| Crystal | Symmetry | Case | Theory | Remark | Result |
|---|---|---|---|---|---|
| hexagonal Hf4AuC2S | P-6m2, #187 | neutral S vacancy, 32-atom cell | PBEsol | - | average outward displacement of the defect's nearest neighbors -0.014 Å; maximum host-atom displacement 0.046 Å |
| tetragonal SiO2 | I-42d, #122 | Au dopant on a Si site, 1 in 16 | r²SCAN | - | average bond length at the dopant site (4 nearest neighbors) 1.954 Å; lattice volume change on a per-atom basis -1.106 % |
| hexagonal Nb3GaC2 | P63/mmc, #194 | - | HSEsol | - | near-Fermi-level density of states (DOS, window half-width ≈ 0.4 eV) 0.199 states/eV per atom |
| tetragonal CaV2Ga4 | I4/mmm, #139 | (101)-oriented surface, 8.1 Å film | r²SCAN+SOC | - | near-Fermi-level density of states (DOS, window half-width ≈ 0.2 eV) 0.579 states/eV per atom |
| monoclinic Pb2CoWO6 | C2/m, #12 | Ga dopant on a Co site, 1 in 4 | PBEsol | not the ground state | near-Fermi-level density of states (DOS, window half-width ≈ 0.4 eV) 0.242 states/eV per atom; spin polarisation near the Fermi level -95.74 %; M_tot per cell 8 μB; maximum atom-resolved spin moment 2.439 μB |
| monoclinic ordered CuTe0.5Se1.5 | Cc, #9 | (010)-oriented surface, 17.1 Å film | HSE12 | - | calculated energy band gap 1.1 eV |
| Pt4Zn3Al | C2/m | In substituting for Zn (next to 4 Al and 8 Pt), 1 in 12 | SOGGA | doubtful | near-Fermi-level density of states (DOS, window half-width ≈ 0.4 eV) 0.189 states/eV per atom |
| rhombohedral BaGdO3 | R-3c, #167 | (10-10)-oriented surface, 5.3 Å film | PBEsol | - | electron affinity (EA) 4.2 eV |
| tetragonal Ta4NbW11 | P-4m2, #115 | Hf dopant on a W site (site 2 of 7), 4.55% Hf | optPBE-vdW | - | near-Fermi-level density of states (DOS, window half-width ≈ 0.4 eV) 0.544 states/eV per atom |
| monoclinic ordered Ga0.6Al0.4As0.8Sb0.2 | Cm, #8 | neutral Ga vacancy (site 3 of 3), 30-atom cell, from the pure elements | HSE06 | doubtful: it includes the strain energy of another functional's geometry | E_form 3.2 eV |
| trigonal In3PSb2 | P-3m1, #164 | (11-20)-oriented surface, 8.0 Å film | r²SCAN | - | near-Fermi-level density of states (DOS, window half-width ≈ 0.2 eV) 0.485 states/eV per atom |
| Li2TlMnBr6 | P-1 | (100) surface, 15.6 Å film | r²SCAN | - | maximum atom-resolved spin moment 3.933 μB |
| monoclinic Zr2Ta2MoC5 | C2/m, #12 | neutral Mo-on-Ta antisite, 30-atom cell | HSE03 | - | near-Fermi-level density of states (DOS, window half-width ≈ 0.4 eV) 0.227 states/eV per atom |
| tetragonal LaSc3Zn4 | P4/mmm, #123 | Ta dopant on a Sc site (site 2 of 3), 1 in 12 | PET-OMat-S (machine-learned potential) | - | substitution energy 1.9 eV |
| W2Mo3S4Se6 | Cm | - | r²SCAN+D3(BJ)-ATM | - | reciprocal of the direction-averaged inverse hole effective mass 0.813 m_0 |
| tetragonal V2WRh | P4/mmm, #123 | (110)-oriented surface, 6.4 Å film | PBEsol | - | near-Fermi-level density of states (DOS, window half-width ≈ 0.2 eV) 1.297 states/eV per atom |
| tetragonal La2Au2Al | P4/mbm, #127 | neutral La vacancy, 30-atom cell | PBEsol | - | near-Fermi-level density of states (DOS, window half-width ≈ 0.4 eV) 0.744 states/eV per atom |
| monoclinic Sr2Ag2Ge | C2/c, #15 | (010)-oriented surface, 8.9 Å film | HSEsol | - | calculated energy band gap 0.0 eV |
| LaZnIn | P63mc | Cd substituting for Zn, 1 in 8 | r²SCAN | - | unit-cell edge length a 4.799 Å; lattice parameter c 7.850 Å; average bond length at the dopant site (10 nearest neighbors) 3.261 Å; lattice volume change on a per-atom basis 1.138 % |
| ScNi2Sb | P63/mmc | (10-10) surface, 3.6 Å film | PBEsol+DMFT | - | calculated energy band gap 0.0 eV |
| orthorhombic Ta5WMo6 | Immm, #71 | (001)-oriented surface, 6.8 Å film | r²SCAN | - | avg. NN distance rNN 2.722 Å; film thickness (nucleus to nucleus) 4.425 Å; shortest interatomic distance 2.714 Å |
| rhombohedral Li12Ta3BiO16 | R3m, #160 | - | SCAN | doubtful | reciprocal of the direction-averaged inverse hole effective mass 2.744 m_0 |
| monoclinic SrSbO3 | C2/m, #12 | - | HSE06 | - | volume per atom 14 A^3/atom |
| monoclinic ordered Zr0.5Ti0.5Se2 | P2/m, #10 | Ta dopant on a Zr site, 1 in 4 | vdW-DF-cx | - | near-Fermi-level density of states (DOS, window half-width ≈ 0.4 eV) 0.396 states/eV per atom |